With RPBE ΔSCF on r2SCAN+rVV10 geometries, we obtain for a surface Ti atom (bonded to H and 8 Si, and to C of the adsorbate; level with the adsorbate-free surface's top heavy atom) beside reacted Pt(MeCp)Me3 (split into C3H9Pt (on Si and Ti) and C6H7 (on Ti)) on bare TiSi2 (001) substrate (C54 phase) (adsorbed at an areal density of 0.64/nm²) (remark: its lab check passed, but had no case like this; the thin slab distorts; the surface is metastable, as it has a lower form; other products may be lower) a core-level Ti 2p3/2 binding-energy shift (relative to the substrate's own line) of 0.68 eV.
With PBEsol ΔSCF on r2SCAN+rVV10 geometries, we obtain for a surface Ti atom (bonded to 5 N, and to C of the adsorbate; level with the adsorbate-free surface's top heavy atom) beside intact adsorbed 1,3-dimethylimidazol-2-ylidene on TiN(100) (clean surface) (adsorbed at an areal density of 0.86/nm²) (remark: its lab check passed, but had no case like this; the hole is probably overscreened in this small cell) a core-level Ti 2p3/2 binding-energy shift (relative to the substrate's own line) of 0.12 eV.